Within DD-RSH-CAM, Al at the Zn position in copper zinc tin sulfide (Cu2ZnSnS4) [#121] is found to have a (+/0) donor level above the valence band of 1.54 eV and a (+/0) donor level below the conduction band of 0.02 eV.